DFT results

[r²SCAN+D3(BJ)] In2MgS4 in I-4 (remark: doubtful: it includes the strain energy of another functional's geometry): E_f = -1.07 eV atom⁻¹
[LDA] AlGa2PBi2 in I-4m2 (remark: doubtful: it includes the strain energy of another functional's geometry): E_f = -0.01 eV atom⁻¹
[PBEsol] AuKRbSb in P21/m: E_f = -0.47 eV atom⁻¹
[MS0] CuLuO2 in R-3m: E_f = -2.49 eV atom⁻¹
[r2SCAN] AuGaS2 in I-42d: E_f = -0.46 eV atom⁻¹
[BEEF-vdW] Pd2AuNi3Cr2 in Fmmm: E_f = 0.07 eV atom⁻¹
[r²SCAN+rVV10] SnCaSeO6 in P312: E_f = -1.75 eV atom⁻¹
[HSE06] Ba2P in Fm-3m: E_f = -0.93 eV atom⁻¹
[PET-MAD-S 1.6 (machine-learned potential)] Pt2YLa in Amm2: E_f = -1.31 eV atom⁻¹
[TM] HfTa2Pt2S10 in C2/m (remark: doubtful: it includes the strain energy of another functional's geometry): E_f = -0.89 eV atom⁻¹
[PBEsol+D3(BJ)] Cd2Mg2SeS3 in P1 (remark: doubtful: it includes the strain energy of another functional's geometry): E_f = -0.95 eV atom⁻¹
[PBEsol] Ag5Ti in P-62m: E_f = 0.04 eV atom⁻¹
[mBEEF] Be3Ca in P63/mmc (remark: doubtful: it includes the strain energy of another functional's geometry): E_f = 0.26 eV atom⁻¹
[WC] AlGa2InP4 in Pm (remark: doubtful: it includes the strain energy of another functional's geometry): E_f = -0.38 eV atom⁻¹
[PBEsol] NbVC2 in Pmm2: E_f = -0.12 eV atom⁻¹
[r2SCAN] TaTi2MoP4 in Pmm2: E_f = -1.00 eV atom⁻¹